Simulation summary

Task: estimate the transition-state theory on ωB97M-V//r2SCAN+rVV10 result for the reaction O-HfCl3* + H2Se → O-HfCl2(SeH)* + HCl (co-reactant's ligand exchange; following O-H* + HfCl4 → O-HfCl3* + HCl; the grafted Hf is bonded to one O and one OH of the surface) on α-cristobalite SiO2(101) with 4.9 single silanols per nm² (1.63 nm² cell) (remark: r2SCAN+rVV10 missed its lab check on barriers; a lower path may exist; the products lie above the transition state).
Answer: base-10 logarithm of the rate constant (s⁻¹) at 300 °C, with the adsorbed state as the initial state 3.0 and base-10 logarithm of the rate constant (s⁻¹) at 400 °C, with the adsorbed state as the initial state 4.3

Task: estimate the transition-state theory on RPBE//r2SCAN+rVV10 result for the reaction AsH3(g) → AsH2* + H* (dissociative adsorption) at the two atoms of the upper terrace's last dimer (bare Si and bare Si) on clean vicinal Si(001)-2×1 with rebonded SB steps (in-plane supercell area 4.73 nm²) (remark: r2SCAN+rVV10 missed its lab check on barriers; the steps were kept buckled, though a level form with spins is lower in some methods).
Answer: base-10 logarithm of the rate constant (s⁻¹) at 800 °C, with the adsorbed state as the initial state 10.7

Q: What does transition-state theory on ωB97M-V//r2SCAN+rVV10 give for the reaction Si3H8(g) → SiH(SiH3)2* + H* (dissociative adsorption) at the two atoms of one dimer (bare Ge and bare Ge) on H/Si(001)-(2×1), H-covered everywhere but the reaction site (in-plane supercell area 2.36 nm²) (remark: r2SCAN+rVV10 missed its lab check on barriers)?
A: The base-10 logarithm of the rate constant (s⁻¹) at 800 °C, with the adsorbed state as the initial state is 9.1 and the base-10 logarithm of the rate constant (s⁻¹) at 1000 °C, with the adsorbed state as the initial state is 9.6.